Task: estimate the r²SCAN on HSE06 geometries result for B on Ga's site next to Mn on Ga's site in wurtzite GaN (P63mc) (charge -1, spin 5/2, about C1 symmetry, nucleus: Ga with 4 N at 1.91 to 1.96 Å, 3.25 Å from the atom with the most spin) (remark: the isotropic part lacks core polarization; in a test radical the isotropic part was over 25% off the all-electron value).
Answer: ⁶⁹Ga isotropic hyperfine coupling 11.9 MHz and b(⁶⁹Ga) (axial hf term, A∥ = a + 2b) 0.60 MHz

Q: What does ωB97X-D3(BJ) give for gas-phase ligand exchange between RhHF5 and BH3 to form RhH2F4 and BH2F?
A: The length of the reacting B–H bond in the second reactant is 1.20 Å, the BO_Mayer(B–H) of the reacting bond in reactant 2 is 0.98 and the Hirshfeld charge of the boron atom in the second reactant is 0.18 e.

Q: What does PBEsol ΔSCF on r²SCAN+rVV10 geometries give for an O atom (bonded to H and C; donating an H bond to O) of intact adsorbed HCOOH on hydroxylated (-111) surface of monoclinic HfO2 (2.3 terminal OH/nm², 2.3 bridging OH/nm², 2.3 H2O/nm²) (θ = 0.76 nm⁻²) (remark: its lab check passed, but had no case like this; at best metastable, as a reacted form is lower)?
A: The O 1s core ionization energy (relative to the vacuum level of the surface with no adsorbate, calibrated using one experimental peak) is 538.16 eV and the O 1s chemical shift referenced to the substrate's own O 1s line is 3.27 eV.

Task: estimate the r²SCAN with half a core hole result for an O atom (of a hydroxyl; neighbours Ga at 1.89 Å (which has 4 O), Ga at 1.90 Å (4 O); H at 1.018 Å; 1.02 Å from the defect) at interstitial H (charge +1; as a hydroxyl; nearest metals Ga at 2.3 Å, Ga at 2.5 Å, Ga at 2.6 Å, Ga at 3.0 Å and Ga at 3.2 Å) in amorphous indium-gallium oxide (1:5 In:Ga) (spectral broadening 1 eV, measured ZnO peak used as the energy calibration standard) (remark: not checked against measurements; a learned potential made the glass).
Answer: O K-edge XAS cross section at the maximum of the sole peak 1.72 Mb